Computed values

HSE06 hybrid DFT predicts that non-crystalline Ge–Sb–Te (12 at.% Ge, 7 at.% Sb and 81 at.% Te) (remark: a learned potential made the glass) has a calculated Eg (without band tails) of 1.200 eV.
r2SCAN meta-GGA predicts that amorphous Zn53Sn47 oxide (remark: a learned potential made the glass) has a dielectric constant κ (static) of 14.129.
r2SCAN+rVV10 predicts that non-crystalline SiC (atomic ratio Si:C = 45:55, density 2.660 g/cm³) (remark: a learned potential made the glass) has a tensile modulus of 268.925 GPa, an average bond length of 1.904 Å, a formation energy per atom (E_form) of 0.268 eV per atom and a pressure (−Tr(σ)/3) of -12.575 GPa.
r2SCAN+rVV10 gives non-crystalline Ge–As–Se (41 at.% Ge, 21 at.% As and 38 at.% Se) (remark: a learned potential made the glass) a density of 4.746 g/cm^3, a tensile modulus of 32.269 GPa, a mean coordination number (MCN) of 3.030, an average bond length of 2.454 Å and a formation energy per atom (E_form) of -0.062 eV per atom.
r2SCAN+rVV10 gives non-crystalline SiC₄ (density 3.101 g/cm³) (remark: a learned potential made the glass) a tensile modulus of 427.376 GPa, a mean coordination number (MCN) of 3.757, an average bond length of 1.680 Å, a formation energy per atom (E_form) of 0.595 eV per atom and a pressure (−Tr(σ)/3) of 11.483 GPa.
r2SCAN+rVV10 gives amorphous C48B26N26 at 2.574 g/cm³ (remark: a learned potential made the glass) a Cahill-Watson-Pohl minimum thermal conductivity at T = 300 K of 1.9 W/m·K, a high-temperature k_min from the Cahill model of 3.6 W/m·K, a longitudinal sound velocity of 12.0 km s⁻¹ and a shear wave velocity of 6.94 km s⁻¹.
r2SCAN meta-GGA predicts that a-Mo–Si–B (64 at.% Mo, 28 at.% Si and 8 at.% B) (remark: a learned potential made the glass) has a density of 8.122 g/cm^3, a mean coordination number (MCN) of 11.98, an average bond length of 2.741 Å and a formation energy per atom (E_form) of -0.074 eV per atom.
r2SCAN+rVV10 gives non-crystalline SiMgGeOx (Si:Mg:Ge = 66:20:14) (remark: a learned potential made the glass; the cells have voids; this method failed its lab check; its conductivities tend to be low) an AF thermal conductivity at 300 K of 0.855 W/m·K and a thermal diffusivity κ/(ρc) at 300 K of 0.462 mm²/s.